First-principles data

gaseous CoCl2(NHMe2), name: dichloro(dimethylamine)cobalt by G0W0@ωB97X-D3(BJ)//ωB97X-D3(BJ) (remark: not checked against measurements) -> IE of occupied level 13, numbered from the top with degenerate levels merged 12.8 eV, IE of occupied level 14, numbered from the top with degenerate levels merged 13.0 eV, IE of occupied level 15, numbered from the top with degenerate levels merged 13.5 eV, IE of occupied level 16, numbered from the top with degenerate levels merged 14.1 eV, IE of occupied level 17, numbered from the top with degenerate levels merged 14.5 eV, IE of occupied level 18, numbered from the top with degenerate levels merged 14.5 eV
gaseous GaCl2, name: gallium dichloride by G0W0@ωB97X-D3(BJ)//ωB97X-D3(BJ) (remark: not checked against measurements) -> IE of occupied level 13, numbered from the top with degenerate levels merged 27.9 eV